{"formula": "IrPdSi2", "sg": "P21/m", "case": "(110) surface, 8.8 Å film", "xc": "DFT (PBEsol)", "surface energy [J/m²]": 2.13}
{"formula": "KLi2AsBr6", "sg": "R-3", "case": "(11-20) surface, 13.4 Å film", "xc": "PET-OMAD-S (machine-learned potential)", "surface energy [J/m²]": 0.15}
{"formula": "WC-type TaN", "case": "(112̄0) surface, d_slab = 4.4 Å", "xc": "DFT (PBEsol)", "surface energy [J/m²]": 3.53}
{"formula": "FeF2", "sg": "Pbcn", "case": "(010) surface, 11.5 Å film", "xc": "HSE06 hybrid DFT", "remark": "not the ground state; doubtful: it includes the strain energy of another functional's geometry", "surface energy [J/m²]": 0.71}
{"formula": "Al₂Sc₂La", "sg": "P4/mbm, tetragonal", "case": "(1 0 0) surface, d_slab = 12.8 Å", "xc": "r2SCAN meta-GGA", "surface energy [J/m²]": 1.42}
{"formula": "Ga₃Co₇", "sg": "C2/m, monoclinic", "case": "(1 1 0) surface, d_slab = 7.6 Å", "xc": "DFT (PBEsol)", "surface energy [J/m²]": 2.39}
{"formula": "GaZn₂Ca₃", "sg": "P4/mmm, tetragonal", "case": "(1 1 0) surface, d_slab = 10.2 Å", "xc": "r2SCAN meta-GGA", "surface energy [J/m²]": 0.71}
{"formula": "CuTi₄Si₄", "sg": "C2/m, monoclinic", "case": "(0 1 0) surface, d_slab = 3.6 Å", "xc": "r2SCAN meta-GGA", "surface energy [J/m²]": 2.42}
{"formula": "VTi₂HfO₈", "sg": "Immm, orthorhombic", "case": "(0 0 1) surface, d_slab = 9.9 Å", "xc": "HISS", "remark": "doubtful: it includes the strain energy of another functional's geometry", "surface energy [J/m²]": 0.91}
{"formula": "Zn₅Pd", "sg": "P6̄2m, hexagonal", "case": "(101̄0) surface, d_slab = 8.2 Å", "xc": "PET-OMAD-S (machine-learned potential)", "surface energy [J/m²]": 1.18}
{"formula": "Hf5TaRu6", "sg": "Immm", "case": "(001) surface, 6.8 Å film", "xc": "SG4", "remark": "doubtful: it includes the strain energy of another functional's geometry", "surface energy [J/m²]": 2.51}
{"formula": "Bi₂In₂CuAg", "sg": "F222, orthorhombic", "case": "(1 1 0) surface, d_slab = 9.7 Å", "xc": "DFT-LDA", "remark": "doubtful: it includes the strain energy of another functional's geometry", "surface energy [J/m²]": 0.55}
{"formula": "Bi₃AsS₃", "sg": "P2₁/m, monoclinic", "case": "(0 1 0) surface, d_slab = 4.1 Å", "xc": "PET-MAD-S 1.6 (machine-learned potential)", "surface energy [J/m²]": 0.24}
{"formula": "InGa2N2As", "sg": "P3m1", "case": "(11-20) surface, 7.1 Å film", "xc": "r2SCAN meta-GGA", "surface energy [J/m²]": 0.62}
{"formula": "Ti₂CoS₄", "sg": "C2/m, monoclinic", "case": "(0 1 0) surface, d_slab = 5.0 Å", "xc": "MACE-MPA-0 (machine-learned potential)", "surface energy [J/m²]": 0.80}
{"formula": "Mg₃BN₃", "sg": "P4/mmm, tetragonal", "case": "(1 1 0) surface, d_slab = 10.9 Å", "xc": "PET-MAD-S 1.6 (machine-learned potential)", "surface energy [J/m²]": 0.85}
{"formula": "Co₂FeCr", "sg": "I4̄m2, tetragonal", "case": "(1 0 0) surface, d_slab = 5.2 Å", "xc": "MEAM (force field)", "surface energy [J/m²]": 2.17}
{"formula": "BiUTe", "sg": "P4/nmm, tetragonal", "case": "(1 0 0) surface, d_slab = 4.3 Å", "xc": "SevenNet-0 (machine-learned potential)", "surface energy [J/m²]": 0.25}
{"formula": "Pt₃Ba", "sg": "R3̄m, rhombohedral", "case": "(112̄0) surface, d_slab = 6.8 Å", "xc": "DFT (PBEsol)", "surface energy [J/m²]": 1.43}
{"formula": "K4ThO4", "sg": "C2/m", "case": "(010) surface, 3.7 Å film", "xc": "HSE06 hybrid DFT", "surface energy [J/m²]": 0.47}
{"formula": "BiAgMg", "sg": "F4̄3m, cubic", "case": "(1 1 0) surface, d_slab = 21.1 Å", "xc": "DFT-LDA", "remark": "doubtful: it includes the strain energy of another functional's geometry", "surface energy [J/m²]": 0.69}
{"formula": "BiGaPt₂Zr₂", "sg": "I4̄2d, tetragonal", "case": "(1 1 0) surface, d_slab = 4.5 Å", "xc": "r2SCAN+rVV10", "surface energy [J/m²]": 1.78}
{"formula": "MgLaCu2", "sg": "P63/mmc", "case": "(10-10) surface, 11.9 Å film", "xc": "r2SCAN meta-GGA", "surface energy [J/m²]": 1.32}
{"formula": "GaInTe", "sg": "P3m1, trigonal", "case": "(112̄0) surface, d_slab = 4.2 Å", "xc": "MACE-MPA-0 (machine-learned potential)", "remark": "doubtful", "surface energy [J/m²]": 0.24}
{"formula": "V3Cu2", "sg": "I4/mmm", "case": "(001) surface, 6.9 Å film", "xc": "r2SCAN meta-GGA", "surface energy [J/m²]": 2.35}
{"formula": "NiSbS", "sg": "P213", "case": "(001) surface, 5.9 Å film", "xc": "r2SCAN meta-GGA", "surface energy [J/m²]": 0.54}
{"formula": "WMo2Cr", "sg": "P4mm", "case": "(110) surface, 4.3 Å film", "xc": "r2SCAN+rVV10", "surface energy [J/m²]": 3.37}
{"formula": "Al₄RhLa₂Ge₂", "sg": "I4/mmm, tetragonal", "case": "(1 0 0) surface, d_slab = 4.3 Å", "xc": "PET-OMAD-S (machine-learned potential)", "surface energy [J/m²]": 1.21}
{"formula": "Cu₄Ni₂Ca", "sg": "I4/mmm, tetragonal", "case": "(1 0 0) surface, d_slab = 9.3 Å", "xc": "N12", "remark": "doubtful: it includes the strain energy of another functional's geometry", "surface energy [J/m²]": 1.45}
{"formula": "Li₂FrAs", "sg": "Pmmn, orthorhombic", "case": "(0 1 0) surface, d_slab = 17.6 Å", "xc": "r2SCAN+D3(BJ)+SOC", "surface energy [J/m²]": 0.45}
{"formula": "RbK2PtO4", "sg": "I-4m2", "case": "(100) surface, 6.3 Å film", "xc": "r2SCAN meta-GGA", "surface energy [J/m²]": 0.51}
{"formula": "Au₂Yb", "sg": "I4/mmm, tetragonal", "case": "(1 1 0) surface, d_slab = 12.9 Å", "xc": "r2SCAN+D4", "remark": "doubtful: it includes the strain energy of another functional's geometry", "surface energy [J/m²]": 0.89}